Task: estimate the DFT-r2SCAN result for MgZnSeTe (R3m).
Answer: directionally averaged hole effective mass (harmonic mean) 0.294 m0

Task: estimate the DFT-r2SCAN result for Mg5CdO6 (P2/m) (remark: without LO-TO splitting).
Answer: highest optical phonon frequency at Γ 646 cm⁻¹